Calculated properties

aqueous hydrolysis of the silicon model compound Si(SiH3)F2-SiH3 at the Si-Si bond, neat H₂O, 4 added explicit H₂O, associative route other than the lowest-lying one located / ωB97M-V/SMD//B3LYP-D4 (remark: this method missed its lab check) / overall free-energy barrier ΔG‡ (25 °C, largest climb from the reactants or any earlier minimum): 81.4 kJ/mol
rutile GeO2 (P42/mnm) containing 1.5×10²¹ cm⁻³ substitutional Ce on Ge sites (4.17% site fraction), neutral dopant array, unrelaxed cell (undoped r2SCAN lattice), site symmetry mmm, SOC off / LAK on r2SCAN geometries (remark: not checked against measurements; another form is close in energy, and other methods may prefer it) / number of itinerant carriers in the host bands per dopant: 0.00
clean m-ZrO2(-111), reaction Ti(OiPr)4 → Ti(OiPr)3* + OiPr* (dissociative adsorption), periodic cell with a 1.33 nm² cross section / r2SCAN+rVV10 (remark: the saddle covers only a later part of the step; so low a frequency is only rough) / transition-state ν_imag (lower bound): 53 cm⁻¹
wurtzite AlN in P63mc, Ga on Al's site next to a vacancy of Al, charge -2, spin 1/2, about Cs symmetry, nucleus: Al with 4 N at 1.88 to 1.90 Å, 4.6 Å from the atom with the most spin, mean of 2 alike / DD-PBE0 on HSE06 geometries (remark: the isotropic part lacks core polarization) / isotropic hyperfine parameter a for ²⁷Al: 1.19 MHz / b(²⁷Al) = (A∥ − A_iso)/2: 1.07 MHz
gaseous SiCl2I2, name: dichlorodiiodosilane / binary-encounter-Bethe (BEB) theory on G0W0 levels//ωB97X-D3(BJ) (remark: this method missed its lab check) / peak electron-impact TICS: 20.1 Å²
β-Ga2O3 in C2/m, C on O's site next to interstitial H, on the O site with 3 Ga neighbours at a mean 1.91 Å, net spin 0 μB at charge +3 and 1 μB at charge +2, in a metastable form at charge +3 / DFT-HSE06 (remark: it has rearranged away from the named sites; one charge is never the lowest (negative U); such values missed their lab check) / PL band width W(0 K) for electron capture by the +3 state: 0.55 eV
HfZrO4 in Pc, vacancy of O next to a vacancy of Zr, on the O site with 1 Hf + 2 Zr neighbours at a mean 2.11 Å, net spin 1 μB at charge +1 and 0 μB at charge 0, in a metastable form at charge +1 / DD-r2SCAN (remark: the carrier changes its orbital on the way; the host also self-traps holes; such barriers missed their lab check, and real ones can be far lower) / activation barrier for capture of a hole at charge 0, Marcus model: 0.00 eV
Al0.25Ga0.75N/Si3N4 heterostructure formed on the polar surfaces of Al0.25Ga0.75N, Ga atom (bonded to 4 N at 1.94 to 1.96 Å; 4.3 Å from the defect's centre; 5.9 Å into the Al0.25Ga0.75N from the interface at the metal face (0001) of Al0.25Ga0.75N) at interstitial H (charge +1; 3.9 Å into the Al0.25Ga0.75N from the interface at the metal face (0001) of Al0.25Ga0.75N) in a stack / r2SCAN ΔSCF on HSE06 geometries (remark: atoms' shifts narrowly missed their lab check; one small model of the interface) / Ga 2p core-level shift relative to the mean binding energy inside defect-free Al0.25Ga0.75N: 0.26 eV
(Sc, Sb) co-doped rutile TiO2 with 1 Sc and 1 Sb on Ti sites in 16 formula units, most stable configuration found, relaxed to zero stress, Fmm2 symmetry / r2SCAN+rVV10 (remark: not checked against measurements; its symmetry isn't settled) / Sb effective coordination number: 6 / largest antimony shift from the ideal position: 0.00 Å / average Sc–ligand bond length: 2.065 Å / shortest nearest-neighbour bond length at Sc sites: 2.063 Å / Sc effective coordination number: 6 / largest scandium shift from the ideal position: 0.00 Å
bare germanium (001) surface with a 2×1 reconstruction, band of the bend of SiH bonded to two Cl and Ge (the higher in wavenumber of 2 such; one mode per cell) at the reacting site after the step SiH2Cl2(g) → SiHCl2* + H* (at the two atoms of one dimer (bare Ge and bare Ge)), lateral cell size 2.6 nm² / DFT-PBEsol (remark: not checked against measurements; the product may have lower forms) / integrated IR absorption intensity per cell, polarised along the surface normal: 0.0 km/mol
atomic H adsorbed on Si-terminated PtSi(011) (axes b < a < c) precovered with 5.1 F per nm², 1.58 nm² cell / rev-vdW-DF2 (remark: this method missed its lab check on clean surfaces) / formation energy w.r.t. H2 gas: 0.08 eV / ΔE_ads relative to the clean surface (positive = weaker adsorption): 0.72 eV
zinc blende GaN with Sr on 8.33% of the cation sites and Ge on 8.33% of the cation sites, stress-free, one quasi-random Ga40Sr4Ge4N48 cell / DFT-r2SCAN (remark: not checked against measurements) / energy difference from the wurtzite phase, E − E_wurtzite: 3.4 meV per formula unit
Au adatom on free-standing monolayer TiS3 / rev-vdW-DF2 / charge state with the lowest formation energy at midgap EF: 1 e
a shorted capacitor of polar (Pca21) Hf0.5Zr0.5O2 (001) between Si-ended CoSi2(001) electrodes, 8 cation planes thick, ordered alloy, fluorite-type CoSi2 strained to fit the film, abrupt single-domain model, polarization counted from cubic fluorite / TASK on r2SCAN+rVV10 geometries (remark: the same calculation in r2SCAN+rVV10 missed its lab check; the electrode is strained by up to 5.1%; includes any change in the interface's bonding) / switching-induced shift of the electron injection barrier (P away from minus toward the electrode): 0.00 eV
the reaction RuO4* → RuO3* + O* on Ru(10-15) precovered with 8.9 NH per nm², 1.35 nm² cell / r2SCAN+rVV10//rev-vdW-DF2 (remark: the same calculation in rev-vdW-DF2 missed its lab check on clean surfaces' barriers; the layer rearranges into a higher form than its reference, and a lower one may exist; no saddle, as the path falls straight to the products; further bonds break past the saddle) / barrier along the proposed path, relative to the adsorbed reactant: 0.15 eV / top of the proposed energy profile, with the gas-phase reactant as the zero of energy: -5.03 eV
gaseous PhCN, name: benzonitrile / binary-encounter-Bethe (BEB) theory on G0W0 levels//ωB97X-D3(BJ) (remark: this method missed its lab check) / peak electron-impact TICS: 16.2 Å²